{"formula": "HgPt2I6", "sg": "P-1", "xc": "HSE06", "computed electronic band gap [eV]": 1.8}
{"formula": "elpasolite Rb₂NaCuF₆", "xc": "r2SCAN", "net magnetic moment μ [Bohr magnetons per atom]": 0.0}
{"formula": "silver pertechnetate", "sg": "I4̄2m", "xc": "an optimally tuned hybrid with spin-orbit coupling", "computed electronic band gap [eV]": 3.3}
{"formula": "CuNbN₂", "sg": "R3̄m", "xc": "r2SCAN", "bulk modulus B [GPa]": 211}
{"formula": "TlW₆Br₉Cl₄", "sg": "Imm2", "xc": "r²SCAN+rVV10", "crystallographic density Dx [g/cc]": 6.43, "energy above the convex hull of competing phases [meV atom⁻¹]": 33, "cohesive energy Ec [eV atom⁻¹]": 4.25}
{"formula": "MnO", "sg": "Iba2", "xc": "r²SCAN+U", "net magnetic moment μ [Bohr magnetons per atom]": 0.0}
{"formula": "Cu₄CrF₁₅", "sg": "C2/c", "xc": "r²SCAN+U", "highest magnetic moment on any atom [Bohr magnetons]": 2.17, "net magnetization [T]": 0.00}
{"formula": "Ta₃OsC", "sg": "P4/nmm", "xc": "r2SCAN", "net magnetic moment μ [Bohr magnetons per atom]": 0.0}
{"formula": "K₂W₃Mo₃Se₆", "sg": "P6̄", "xc": "HSE06", "computed electronic band gap [eV]": 0.6}
{"formula": "boron nitride", "sg": "P6₃/mmc", "xc": "r²SCAN+rVV10", "net magnetic moment μ [Bohr magnetons per atom]": 0.0}
{"formula": "NaCu₂Sb₂", "sg": "P4/nmm", "xc": "r²SCAN+rVV10", "net magnetic moment μ [Bohr magnetons per atom]": 0.0}
{"formula": "MgV₃O₆", "sg": "P2₁", "xc": "r²SCAN+D3", "highest magnetic moment on any atom [Bohr magnetons]": 1.33, "net magnetization [T]": 0.60, "modulus of the electron spin polarization P(EF) [%]": 100, "E(lowest non-FM order) − E(FM) [meV per magnetic atom]": 11}
{"formula": "elpasolite Cs₂KGaF₆", "xc": "r²SCAN0", "volume [Å3/atom]": 18}
{"formula": "technetium tetrafluoride", "sg": "Fdd2", "xc": "HSE06", "computed electronic band gap [eV]": 3.9}
{"formula": "GdCr₃Ge₂", "sg": "P6/mmm", "xc": "r2SCAN", "crystallographic density Dx [g/cc]": 7.12, "energy above the convex hull of competing phases [meV atom⁻¹]": 180, "cohesive energy Ec [eV atom⁻¹]": 3.95, "DOS at EF [per eV per atom]": 0.44}
{"formula": "Han purple", "sg": "I4/mmm", "xc": "r²SCAN+rVV10", "enthalpy of formation [eV atom⁻¹]": -2.7}
{"formula": "Ni₃B₄As₄", "sg": "P4̄3m", "xc": "PBE", "crystallographic density Dx [g/cc]": 6.28, "energy above the convex hull of competing phases [meV atom⁻¹]": 688, "cohesive energy Ec [eV atom⁻¹]": 4.20, "DOS at EF [per eV per atom]": 0.39}
{"formula": "half-Heusler TaFeSb", "sg": "F4̄3m", "xc": "HSE06", "Heyd–Scuseria–Ernzerhof (HSE06) bulk modulus B [GPa]": 201, "G_HSE06 [GPa]": 104, "E (HSE06) [GPa]": 266}
{"formula": "Li5BO4", "sg": "P21/m", "xc": "HSE06", "computed minimum vertical gap between the valence and conduction bands [eV]": 8.01}
{"formula": "SrLuNi₈B₂", "sg": "P6/mmm", "xc": "r2SCAN", "net magnetic moment μ [Bohr magnetons per atom]": 0.0}
{"formula": "Cs₃TlV₂O₆F₂", "sg": "P3̄m1", "xc": "HSE06", "computed minimum vertical gap between the valence and conduction bands [eV]": 4.65}
{"formula": "Y₂Co₂Zn", "sg": "Immm", "xc": "r2SCAN", "volume [Å3/atom]": 19}
{"formula": "Mg₂In₂Te₅", "sg": "P2₁", "xc": "PBE", "net magnetic moment μ [Bohr magnetons per atom]": 0.0}
{"formula": "rubidium hydroxide", "sg": "P2₁2₁2₁", "experimental value": "RbOH (P21/m): density = 3.203 g/cm³ (284 K)", "xc": "r2SCAN", "crystallographic density Dx [g/cc]": 3.60, "energy above the convex hull of competing phases [meV atom⁻¹]": -191, "cohesive energy Ec [eV atom⁻¹]": 3.38}